First-principles data

vdW-DF3-opt2 predicts that Ga<sub>2</sub>AlPdNi<sub>4</sub> in P4/mmm, tetragonal has a density of states within about 0.4 eV of the Fermi level of 0.419 states/eV per atom.

MACE-MPA-0 (machine-learned potential) predicts that a neutral cobalt vacancy (next to 6 Al and 2 Ti) in Al<sub>5</sub>Co<sub>6</sub>Ti in Cmmm, orthorhombic (36 atoms per supercell, pure elements as reference) has a formation energy of 1.32 eV.

r2SCAN meta-GGA predicts that Pt<sub>5</sub>Nb<sub>4</sub>Ge<sub>5</sub> in P1, triclinic has a lattice constant a of 6.030 Å, a lattice constant b of 7.343 Å and a lattice constant c of 7.343 Å.

mBEEF gives Mo substituting for Zr (site 1 of 2) in HfZr2TiN4 in P4mm (1 in 8) (remark: doubtful: it includes the strain energy of another functional's geometry) a substitution energy of 3.20 eV.

r²SCAN+SOC predicts that a (110) slab of Mo<sub>8</sub>Ta in I4/mmm, tetragonal (13.3 Å thick film) (remark: doubtful: it includes the strain energy of another functional's geometry) has a surface energy of 3.06 J/m².

vdW-DF2 gives the (001) surface of RuIr3Co in C2/m (10.1 Å film) (remark: doubtful: it includes the strain energy of another functional's geometry) a surface energy of 2.25 J/m².

vdW-DF-cx predicts that VTiHfSe<sub>6</sub> in Cm, monoclinic has a computed band gap of 0.00 eV.

r²SCAN+rVV10 gives a (100) slab of GaAg<sub>2</sub>BO<sub>4</sub> in I-4, tetragonal (9.7 Å thick film) an electron affinity of 4.68 eV.